{"formula": "tetragonal VRh4", "sg": "I4/m, tetragonal", "xc": "PET-OMat-S (machine-learned potential)", "incompressibility [GPa]": 242}
{"formula": "orthorhombic HfNAt", "sg": "Pmmn, orthorhombic", "xc": "optB86b-vdW", "theoretical energy gap [eV]": 1.11}
{"formula": "tetragonal CaAuCd3", "sg": "I4mm, tetragonal", "xc": "GGA-PBEsol", "incompressibility [GPa]": 57}
{"formula": "tetragonal CuNb2Sb3", "sg": "P-4m2, tetragonal", "case": "under uniaxial strain of +1.5% in the [001] direction", "xc": "HSE", "DOS near EF (about ±0.2 eV) [states/eV per atom]": 0.447, "strain energy per atom [meV atom⁻¹]": 3.157, "uniaxial stress σ (positive in tension) [GPa]": 2.950}
{"formula": "tetragonal CaMgGa2Al", "sg": "I-4m2, tetragonal", "xc": "r²SCAN", "E_form [eV/atom]": -0.42}
{"formula": "tetragonal ScNbSi", "sg": "P4/nmm, tetragonal", "xc": "PBEsol+SOC", "DOS near EF (about ±0.4 eV) [states/eV per atom]": 0.786}
{"formula": "orthorhombic Al3NPAs", "sg": "Imm2, orthorhombic", "case": "(001) plane strained biaxially by -2%", "xc": "LDA", "remark": "doubtful: the gap is so narrow that the bands may be crossed or inverted", "theoretical minimum direct band gap [eV]": 0.118}
{"formula": "YZn2AlSi", "sg": "Imm2", "xc": "r²SCAN", "cell volume per atom [Å^3/atom]": 17.5}
{"formula": "cubic cadmium telluride", "xc": "GGA-PBEsol", "remark": "doubtful", "low-frequency dielectric constant": 12.0, "measured": "static permittivity = 10.5 (single crystal, 293 K, chemically polished, infrared reflectivity)"}
{"formula": "CoPdGe4", "sg": "R-3m", "case": "-1% biaxial strain in the (0001) plane", "xc": "r²SCAN", "relative change in the (0001) interplanar spacing [%]": 2.074}
{"formula": "hexagonal Ba3BSbO3", "sg": "P63/mmc, hexagonal", "xc": "r²SCAN", "cell volume per atom [Å^3/atom]": 24.8}
{"formula": "La2RhCuC", "sg": "P4/mmm", "case": "on the lattice of La2RhAuC", "xc": "r²SCAN", "⟨dNN⟩ [Å]": 2.507, "average Cu-site bond length (8 nearest neighbors) [Å]": 3.305}
{"formula": "cubic CaAu2In", "sg": "Fm-3m, cubic", "xc": "r²SCAN", "cell volume per atom [Å^3/atom]": 21.3}
{"formula": "MgGaAlO4", "sg": "Imma", "case": "on the lattice of MgInAlO4", "xc": "r²SCAN", "remark": "without LO-TO splitting", "highest optical phonon frequency at Γ [cm⁻¹]": 642}
{"formula": "orthorhombic LaGaTe2", "sg": "Pmc21, orthorhombic", "xc": "GGA-PBEsol", "remark": "doubtful", "direction-averaged optical dielectric constant": 17.07, "long-wavelength refractive index n∞ averaged over polarisation directions": 4.131}
{"formula": "trigonal CuNiIn3", "sg": "P3m1, trigonal", "case": "with the lattice vectors of PdNiIn3", "xc": "GGA-PBEsol", "DOS near EF (about ±0.2 eV) [states/eV per atom]": 0.275, "free-carrier plasma energy averaged over all directions [eV]": 5.562, "Drude ħω_p (ab-plane component) [eV]": 5.942, "unscreened plasma frequency along c [eV]": 4.710, "orientation-averaged ρλ product [10⁻¹⁶ Ω m²]": 15.75, "bulk resistivity × MFP, basal plane [10⁻¹⁶ Ω m²]": 14.17}
{"formula": "rhombohedral LiYSe2", "sg": "R-3m, rhombohedral", "xc": "GGA-PBEsol", "cell volume per atom [Å^3/atom]": 22.2}
{"formula": "tetragonal CaY2SnN", "sg": "P4/mmm, tetragonal", "xc": "r²SCAN", "cell volume per atom [Å^3/atom]": 22.2}
{"formula": "Au5Ag", "sg": "P4/mmm", "case": "on the lattice of Au5Cu", "xc": "SOGGA", "DOS near EF (about ±0.2 eV) [states/eV per atom]": 0.260}
{"formula": "cubic trinickel silicide", "sg": "Pm-3m, cubic", "case": "under uniaxial strain of +2% in the [110] direction", "xc": "rev-vdW-DF2", "DOS near EF (about ±0.2 eV) [states/eV per atom]": 0.568, "average electron speed at the Fermi level [10⁵ m/s]": 1.486, "strain energy per atom [meV atom⁻¹]": 3.473, "uniaxial stress σ (positive in tension) [GPa]": 5.115}
{"formula": "In3Ga2P5", "sg": "R3m", "xc": "r²SCAN", "lowest q = 0 optical phonon frequency ν_opt (minus sign if imaginary) [cm⁻¹]": 43.48, "directionally averaged lattice thermal conductivity κL at 300 K [W m⁻¹ K⁻¹]": 34.18, "κL perpendicular to c at 300 K [W m⁻¹ K⁻¹]": 36.74, "isotropic average of the lattice thermal conductivity tensor at 300 K in the absence of isotopic disorder [W m⁻¹ K⁻¹]": 34.87}
{"formula": "GaAlAsBi", "sg": "P3m1", "xc": "LDA", "lowest q = 0 optical phonon frequency ν_opt (minus sign if imaginary) [cm⁻¹]": 39.44}
{"formula": "cubic Ca3AuN", "sg": "Pm-3m, cubic", "xc": "optB88-vdW", "E_form [eV/atom]": -0.93}
{"formula": "orthorhombic NiZnGa", "sg": "Imma, orthorhombic", "xc": "GGA-PBEsol", "E_form [eV/atom]": -0.28}